Compound & Space group & System & Method & Calculated minimum direct energy gap [eV] & experimental value \\
\hline
O$_{11}$Ta$_2$W$_2$ & R-3m & - & r2SCAN+D3(BJ) & 3.374 & - \\
alpha-dirubidium telluride(001) surface & Pnma & film thickness 10.9 Å & HSE12s+SOC & 2.083 & - \\
Mg$_2$SeTe(110) surface & I-42d & film thickness 17.5 Å & HSE06 hybrid DFT & 3.352 & - \\
Br$_2$HTl(100) surface & I4/mcm & film thickness 3.7 Å & HISS & 4.295 & - \\
Br$_5$Fr$_2$NbSe & I4mm & - & r2SCAN meta-GGA & 1.680 & - \\
AsCuMg(11-20) surface & P3m1 & film thickness 8.2 Å & r2SCAN meta-GGA & 0.447 & - \\
dimagnesium silicate(001) surface & Fddd & film thickness 5.4 Å & HSE06 hybrid DFT & 4.953 & bulk Mg2SiO4 (forsterite, Pnma): band gap 7.8 eV \\
FrGaSSe & P-1 & - & HSE06 hybrid DFT & 3.575 & - \\